Computed values

Zr3GeO8 (space group I-42m)
functional: HSEsol
calculated largest energy gap near the Fermi level: 5.737 eV
calculated E_gap (HOMO-LUMO): 5.737 eV

orthorhombic B5N3PAs (space group Imm2), point defect Se(P), 1 out of 5
functional: GFN1-xTB (tight binding)
calculated largest energy gap near the Fermi level: 1.660 eV
calculated E_gap (HOMO-LUMO): 0.000 eV

CsAuZnSe2 (space group Cmme)
functional: HSE06
calculated largest energy gap near the Fermi level: 2.737 eV
calculated E_gap (HOMO-LUMO): 2.737 eV

FeLiSi2O6 pyroxene (space group C2/c)
functional: PBE0-1/3
remark: not the ground state
calculated largest energy gap near the Fermi level: 6.024 eV
calculated E_gap (HOMO-LUMO): 6.024 eV
maximum local spin moment: 4.224 μ_B

LiAcSbH (space group P3m1), neutral O interstitial, 32-atom cell
functional: PBEsol
calculated largest energy gap near the Fermi level: 0.960 eV
calculated E_gap (HOMO-LUMO): 0.960 eV

triclinic cadmium zinc telluride Cd2ZnTe3 (space group P1), point defect Se(Te) (site 6 of 6), 1 out of 12
functional: DSH
calculated largest energy gap near the Fermi level: 1.660 eV
calculated E_gap (HOMO-LUMO): 1.660 eV

rhenium ditelluride, ultrathin sheet
functional: HSE06
calculated largest energy gap near the Fermi level: 1.502 eV
calculated E_gap (HOMO-LUMO): 1.502 eV

triclinic strontium molybdenum nitride SrMoN3 (space group P1), point defect Se(N) (site 4 of 6), 1 out of 18
functional: HSE06
calculated largest energy gap near the Fermi level: 0.559 eV
calculated E_gap (HOMO-LUMO): 0.000 eV

tetragonal indium gallium nitride In6GaN7 (space group I-4m2), point defect Al(In) (site 3 of 3), Al doping level: 16.7%
functional: HSE06
calculated largest energy gap near the Fermi level: 1.158 eV
calculated E_gap (HOMO-LUMO): 1.158 eV

Na3POS3 (space group Cmc21), neutral P interstitial, 32-atom cell
functional: revPBE0
calculated largest energy gap near the Fermi level: 2.654 eV
calculated E_gap (HOMO-LUMO): 2.654 eV
net μ_spin per cell: 1 μ_B
maximum local spin moment: 0.253 μ_B

W2S3Te, Se substituting for S (site 2 of 3) in a sheet, 8.33% Se
functional: HSE06
calculated largest energy gap near the Fermi level: 2.097 eV
calculated E_gap (HOMO-LUMO): 2.097 eV

rhombohedral scandium zinc indium oxide ScZn3InO6 (space group R3m)
functional: WC
calculated largest energy gap near the Fermi level: 1.431 eV
calculated E_gap (HOMO-LUMO): 1.431 eV

Y2Sc2GaN5 (space group R-3m), neutral Y vacancy, 30-atom cell
functional: HSE06
remark: doubtful: the moment doesn't fit the electron count, so bands are partly filled on this k-mesh
calculated largest energy gap near the Fermi level: 1.607 eV
calculated E_gap (HOMO-LUMO): 0.000 eV
net μ_spin per cell: 2.5 μ_B
maximum local spin moment: 0.364 μ_B

monoclinic calcium lanthanum niobium oxide Ca2LaNbO6 (space group Pc), point defect Hf(Nb), 1 out of 4
functional: HSE06
remark: doubtful: the cell isn't fully relaxed
calculated largest energy gap near the Fermi level: 3.763 eV
calculated E_gap (HOMO-LUMO): 1.488 eV
net μ_spin per cell: 1 μ_B
maximum local spin moment: 0.745 μ_B

Hf3S3Se2Te, sheet
functional: AM05
calculated largest energy gap near the Fermi level: 0.618 eV
calculated E_gap (HOMO-LUMO): 0.618 eV

TaCoSi (space group F-43m)
functional: LDA
calculated largest energy gap near the Fermi level: 1.200 eV
calculated E_gap (HOMO-LUMO): 1.200 eV

orthorhombic Cd2MgSSe2 (space group Imm2), point defect Bi(Se), 1 out of 10
functional: AM05
remark: doubtful
calculated largest energy gap near the Fermi level: 0.291 eV

alpha-PbO2-type germanium(IV) oxide
functional: HSE06
calculated largest energy gap near the Fermi level: 3.982 eV
calculated E_gap (HOMO-LUMO): 3.982 eV
measured: GeO2 (rutile, P42/mnm): band gap 4.68 eV

monoclinic sodium aluminum tetrafluoride (space group P2_1/m)
functional: SCAN0
calculated largest energy gap near the Fermi level: 10.21 eV
calculated E_gap (HOMO-LUMO): 10.21 eV

Sc2Bi2Sb2Te9, neutral Sb-on-Te antisite (site 8 of 9) in a sheet, 30-atom cell
functional: r2SCAN
calculated largest energy gap near the Fermi level: 0.999 eV
calculated E_gap (HOMO-LUMO): 0.000 eV

triclinic AlIn5P3As3 (space group P1), point defect Sb(P) (site 3 of 3), 1 out of 6
functional: HSE06
calculated largest energy gap near the Fermi level: 0.951 eV
calculated E_gap (HOMO-LUMO): 0.951 eV

layered LiRhO2 (space group R-3m), Na substituting for Li, 1 in 13
functional: HISS
calculated largest energy gap near the Fermi level: 4.444 eV
calculated E_gap (HOMO-LUMO): 4.444 eV

half-Heusler TiPtGe (space group F-43m), La substituting for Ti, 1 in 8
functional: mBEEF
remark: doubtful: the moment doesn't fit the electron count, so bands are partly filled on this k-mesh
calculated largest energy gap near the Fermi level: 0.832 eV
calculated E_gap (HOMO-LUMO): 0.000 eV

hexagonal PbMgSSe (space group P-6m2), point defect Sb(S) (next to 6 Mg), 1 out of 8
functional: TASK
calculated largest energy gap near the Fermi level: 0.864 eV
calculated E_gap (HOMO-LUMO): 0.277 eV